DFT results

Compound & Symmetry & Method & Static k value \\
\hline
SrCaZr2O6 & P42mc & r²SCAN & 38.6 \\
SnRe₃As₆ & #64 & r2SCAN+rVV10 & 32.2 \\
Li2TiWO6 & Pc & r²SCAN & 34.2 \\
BaHfB₂O₆ & #148 & r2SCAN+rVV10 & 12.7 \\
anti-Ruddlesden–Popper Ca₄As₂O & #139 & r²SCAN & 23.2 \\
MgCa₂Li₃As₃ & #160 & r2SCAN+rVV10 & 16.1 \\
ReRhAs₂Te₂ & #18 & r2SCAN+rVV10 & 32.1 \\
KSeCN & R3m & r2SCAN+rVV10 & 9.3 \\